| compound | space group | system | theory | remark | electron affinity [eV] |
|---|---|---|---|---|---|
| (100) ZnLiRbO₂ surface | C2/m, monoclinic | 14.3 Å film | r²SCAN | - | 0.80 |
| (100) AgLaOSe surface | P4/nmm, tetragonal | 4.1 Å film | GGA-PBEsol | - | 3.36 |
| (10-10) gallium(III) fluoride surface | R-3c, rhombohedral | 7.2 Å film | r²SCAN | - | 5.01 |
| ordered W₀.₅Mo₀.₅S₂ | - | neutral sulfur on the tungsten site in a sheet, 24-atom cell | r²SCAN | - | 5.26 |
| (100) Na₂KP surface | Pmmn, orthorhombic | 4.9 Å film | r2SCAN+rVV10 | - | 2.20 |
| Ti2Te3 | C2/m | (001) surface, 17.3 Å film | r2SCAN+SOC | - | 4.39 |
| ordered In₀.₂₅Ga₀.₇₅Se₀.₇₅S₀.₂₅ | - | neutral sulfur monovacancy in a sheet, 48-atom cell | r²SCAN | doubtful | 4.55 |
| (100) cesium calcium tribromide surface | Cmcm, orthorhombic | 8.6 Å film | HSE | - | 2.07 |
| (11-20) barium fluorotitanate surface | R-3m, rhombohedral | 3.7 Å film | HISS+SOC | - | 3.30 |
| (11-20) InCdSbSe surface | R3m, rhombohedral | 13.4 Å film | LAK | - | 3.96 |
| Cd2HgZn2Se5 | R3m | (11-20) surface, 8.3 Å film | SG4 | - | 4.21 |
| (010) Sn₃GeSi₂ surface | Cm, monoclinic | 8.5 Å film, hydrogen-capped | rMS-RPBEl | - | 3.30 |